DFT results

Sr4Ir2Pt2C3N (Fmmm) by MACE-MPA-0 (machine-learned potential) (remark: doubtful: the cell and its end members may not have kept one structure) → energy of mixing ΔE_mix (reference states: Sr2IrPtN2 and Sr2IrPtC2, both in space group Pmmm) -18.59 meV atom⁻¹